When the point defect Mo$_\text{Ga}$ in gallium(III) nitride (charge +2, spin 1/2, about Cs symmetry, nucleus: Ga with 4 N at 1.91 to 2.02 Å, 3.25 Å from the atom with the most spin, mean of 2 alike) is calculated with PBEsol on HSE06 geometries (remark: the isotropic part lacks core polarization), the isotropic ⁶⁹Ga hyperfine coupling a is 78.4 MHz and the axial ⁶⁹Ga hyperfine coupling b (A∥ = a + 2b) is 5.19 MHz.

When the Li$_\text{Ga}$–N$_\text{O}$ center in monoclinic gallium(III) oxide (charge +1, spin 1, on the Ga site with 4 O at a mean 1.84 Å and the O site with 3 Ga at a mean 1.91 Å, about C1 symmetry, nucleus: Ga with 4 O at 1.80 to 1.99 Å, 2.74 Å from the atom with the most spin) is calculated with DD-PBE0 on HSE06 geometries (remark: the isotropic part lacks core polarization), the isotropic ⁶⁹Ga hyperfine coupling a is 59.9 MHz and the axial ⁶⁹Ga hyperfine coupling b (A∥ = a + 2b) is 6.89 MHz.